Computed values

* LiNbO3-type ZnSnO3 (R3c): DFT (PBE) (remark: doubtful) hole eff. mass (directional harmonic avg.) 2.640 m0
* ordered GaSe₀.₅S₀.₅, isolated sheet: r2SCAN meta-GGA (remark: doubtful) hole eff. mass (directional harmonic avg.) 3.726 m0
* CaMgBiF (P4/nmm): DFT-LDA hole eff. mass (directional harmonic avg.) 0.367 m0
* rhombohedral ordered InTe₀.₅Se₀.₅ (#160), -1.5% biaxial strain in the (0001) plane: PBE+D3(BJ) (remark: doubtful: the gap is so narrow that the bands may be inverted) hole eff. mass (directional harmonic avg.) 0.096 m0
* SnSrHf2O6 (Amm2): DFT-LDA (remark: doubtful) hole eff. mass (directional harmonic avg.) 1.389 m0
* Th2N2Se (I4/mmm): mBJ hole eff. mass (directional harmonic avg.) 0.516 m0
* orthorhombic O₂Zr (#29), +2% biaxial strain in the (001) plane: DFT (PBEsol) hole eff. mass (directional harmonic avg.) 1.914 m0, strain energy 11.65 meV per atom, half-trace of the in-plane stress tensor (compression negative) 7.983 GPa
* AgHgAsO3 (Cc): DFT (PBEsol) (remark: doubtful) hole eff. mass (directional harmonic avg.) 1.702 m0